DFT results

Calculations on the gas-phase abstraction Rh(EtCp)(cod) + CH3 → Rh(cyclo[C(CHCH3)CHCHCHCH])(cod) + CH4 (cod: 1,5-cyclooctadiene) with ωB97X-D3(BJ) yield a r(C–H) of the reacting bond in the first reactant of 1.10 Å, a C-H Mayer BO (reacting bond, reactant 1) of 0.93, a q_Hirshfeld(Rh) in the first reactant of 0.35 e and a Hirshfeld charge of the reaction-site C atom in the first reactant of -0.07 e.
With ωB97X-D3(BJ), we obtain for the oxidative addition reaction Ru(PF3)4 + CH4 → RuH(CH3)(PF3)4 in the gas phase a C–H distance in the product (broken bond) of 2.69 Å, a residual C···H Mayer bond order in the product after cleavage of that bond of 0.00, an interatomic distance R(Ru-C) of the newly created bond in the product of 2.20 Å, a BO_Mayer(Ru–C) of the new bond in the product of 0.83, an interatomic distance R(Ru-H) of the newly created bond in the product of 1.63 Å and a BO_Mayer(Ru–H) of the new bond in the product of 0.79.
With ωB97X-D3(BJ), we obtain for the product complex of the gas-phase abstraction Ru(dmbd)(CO)3 + O → Ru(CH3C(CH2)C(CH2)CH2)(CO)3 + OH (triplet; dmbd: 2,3-dimethylbutadiene) a length of the C–H bond that is cleaved in the reaction of 3.61 Å, a Mayer bond index of the C-H bond that the reaction cleaves of 0.00, an O-H internuclear distance for the bond formed in going from reactants to products of 0.96 Å and an oxygen-hydrogen bond order from Mayer analysis for the bond that the reaction forms of 0.97.
Calculations on the gas-phase abstraction TS for B(CH3)3 + Br → B(CH2)(CH3)2 + HBr (doublet path) with ωB97X-D3(BJ) yield a bond-breaking C···H distance of 1.63 Å, a MBO(C–H) for the breaking bond of 0.24, a Br···H separation in the nascent bond of 1.51 Å and a Mayer's bond order for the nascent bromine-hydrogen bond of 0.76.
Calculations on the transition state of the gas-phase abstraction Ru(CH3)Cp(CO)2 + O → Ru(CH2)Cp(CO)2 + OH (triplet path, step 1 of 2) with ωB97X-D3(BJ) yield a length of the C–H bond that is cleaved in the reaction of 1.21 Å, a Mayer bond index of the C-H bond that the reaction cleaves of 0.69, an O-H internuclear distance for the bond formed in going from reactants to products of 1.35 Å and an oxygen-hydrogen bond order from Mayer analysis for the bond that the reaction forms of 0.35.
With ωB97X-D3(BJ), we obtain for the gas-phase oxidative addition Rh(EtCp) + CH4 → RhH(EtCp)(CH3) a C–H distance in the product (broken bond) of 2.34 Å, a residual C···H Mayer bond order in the product after cleavage of that bond of 0.07, an interatomic distance R(Rh-C) of the newly created bond in the product of 2.02 Å, a BO_Mayer(Rh–C) of the new bond in the product of 0.97, an interatomic distance R(Rh-H) of the newly created bond in the product of 1.56 Å and a BO_Mayer(Rh–H) of the new bond in the product of 0.88.
Calculations on the product complex of the gas-phase abstraction Co(acac)2 + OH → Co(CH3C(O)CHC(CH2)O)(acac) + H2O (quintet; acac: acetylacetonate) with ωB97X-D3(BJ) yield a length of the C–H bond that is cleaved in the reaction of 3.70 Å, a Mayer bond index of the C-H bond that the reaction cleaves of 0.00, an O-H internuclear distance for the bond formed in going from reactants to products of 0.97 Å and an oxygen-hydrogen bond order from Mayer analysis for the bond that the reaction forms of 0.97.
With ωB97X-D3(BJ), we obtain for the abstraction reaction SiCl(CH3)3 + NH2 → SiCl(CH2)(CH3)2 + NH3 in the gas phase a r(C–H) of the reacting bond in the first reactant of 1.10 Å, a C-H Mayer BO (reacting bond, reactant 1) of 0.93 and a Hirshfeld charge of the reaction-site C atom in the first reactant of -0.24 e.
Calculations on the reactant complex of the gas-phase abstraction Rh(EtCp)(CO)2 + Br → Rh(cyclo[C(CHCH3)CHCHCHCH])(CO)2 + HBr (doublet) with ωB97X-D3(BJ) yield a length of the C–H bond that is cleaved in the reaction of 1.10 Å, a Mayer bond index of the C-H bond that the reaction cleaves of 0.93, a Br-H internuclear distance for the bond formed in going from reactants to products of 3.56 Å and a bromine-hydrogen bond order from Mayer analysis for the bond that the reaction forms of 0.00.
Calculations on the product complex of the gas-phase abstraction Ru(cod)(CO)3 + O → Ru(cyclo[CH2CH2CHCHCH2CHCHCH])(CO)3 + OH (triplet; cod: 1,5-cyclooctadiene) with ωB97X-D3(BJ) yield a length of the C–H bond that is cleaved in the reaction of 3.67 Å, a Mayer bond index of the C-H bond that the reaction cleaves of 0.00, an O-H internuclear distance for the bond formed in going from reactants to products of 0.96 Å and an oxygen-hydrogen bond order from Mayer analysis for the bond that the reaction forms of 0.97.
With ωB97X-D3(BJ), we obtain for the gas-phase reaction Ir(EtCp)(CO)2 + OH → Ir(cyclo[C(CHCH3)CHCHCHCH])(CO)2 + H2O a r(C–H) of the reacting bond in the first reactant of 1.10 Å, a C-H Mayer BO (reacting bond, reactant 1) of 0.94, a q_Hirshfeld(Ir) in the first reactant of 0.04 e and a Hirshfeld charge of the reaction-site C atom in the first reactant of -0.07 e.
With ωB97X-D3(BJ), we obtain for the gas-phase abstraction Rh(Me-amd)(CO)2 + Cl → Rh(CH3NC(CH2)NCH3)(CO)2 + HCl (Me-amd: N,N'-dimethylacetamidinate) a r(C–H) of the reacting bond in the first reactant of 1.10 Å, a C-H Mayer BO (reacting bond, reactant 1) of 0.94, a q_Hirshfeld(Rh) in the first reactant of 0.22 e and a Hirshfeld charge of the reaction-site C atom in the first reactant of -0.10 e.
With ωB97X-D3(BJ), we obtain for the gas-phase abstraction W((CH3)3CN)2(N(CH3)2)2 + CH3 → W(CH3C(CH2)(CH3)N)((CH3)3CN)(N(CH3)2)2 + CH4 a r(C–H) of the reacting bond in the first reactant of 1.10 Å, a C-H Mayer BO (reacting bond, reactant 1) of 0.96, a q_Hirshfeld(W) in the first reactant of 0.65 e and a Hirshfeld charge of the reaction-site C atom in the first reactant of -0.12 e.
With ωB97X-D3(BJ), we obtain for the transition state of the gas-phase abstraction Pt(CH3)3Cp + O → Pt(CH2)(CH3)2Cp + OH (triplet path) a bond-breaking C···H distance of 1.24 Å, a MBO(C–H) for the breaking bond of 0.65, an O···H separation in the nascent bond of 1.30 Å and a Mayer's bond order for the nascent oxygen-hydrogen bond of 0.40.
Calculations on the reactant complex of the gas-phase abstraction Rh(acac)3 + CH3 → Rh(CH3C(O)CHC(CH2)O)(acac)2 + CH4 (doublet; acac: acetylacetonate) with ωB97X-D3(BJ) yield a length of the C–H bond that is cleaved in the reaction of 1.10 Å, a Mayer bond index of the C-H bond that the reaction cleaves of 0.94, a C-H internuclear distance for the bond formed in going from reactants to products of 2.97 Å and a carbon-hydrogen bond order from Mayer analysis for the bond that the reaction forms of 0.00.
Calculations on the product complex of the gas-phase abstraction Si(CH3)3(N(CH3)2) + O → Si(CH3)3(N(CH2)(CH3)) + OH (triplet) with ωB97X-D3(BJ) yield a length of the C–H bond that is cleaved in the reaction of 1.99 Å, a Mayer bond index of the C-H bond that the reaction cleaves of 0.18, an O-H internuclear distance for the bond formed in going from reactants to products of 1.00 Å and an oxygen-hydrogen bond order from Mayer analysis for the bond that the reaction forms of 0.90.
With ωB97X-D3(BJ), we obtain for the transition state of the gas-phase abstraction Sn(CH3)4 + H → Sn(CH2)(CH3)3 + H2 (doublet path) a bond-breaking C···H distance of 1.38 Å, a MBO(C–H) for the breaking bond of 0.44, a length of the forming H–H bond of 0.93 Å and a MBO of the forming H–H bond of 0.53.